Calculated properties

Calculations on monoclinic BeSnPBi (Cc) with SCAN yield a DOS within ~0.2 eV of E$_{F}$ of 0.021 states/eV per atom.

Calculations on orthorhombic AgAuGa$_{2}$Se$_{4}$ (Fmm2) with DFT (PBEsol) yield a total-energy difference E − E(ordered I-4) of 29.00 meV/atom.

Calculations on triclinic RuCo$_{3}$NiAg$_{3}$ (P1) (P1 configuration, 40% heteroatomic pairs) with DFT (LDA) yield a DOS within ~0.4 eV of E$_{F}$ of 1.073 states/eV per atom, a degree of spin polarisation around E$_{F}$ of -44.84 % and a largest single-site spin moment (m$_{max}$) of 1.679 μ_B.

Calculations on tetragonal MgCo$_{2}$Sn (P4/mmm) with DFT (LDA) yield a c$_{13}$ of 126.6 GPa, a c$_{33}$ of 196.4 GPa, a c$_{44}$ of 104.0 GPa, a Voigt-Reuss-Hill Poisson ratio ν$_{VRH}$ of 0.276, a polycrystalline P-wave velocity of 5.684 km/s and an aggregate shear-wave velocity V$_{S}$ of 3.162 km/s.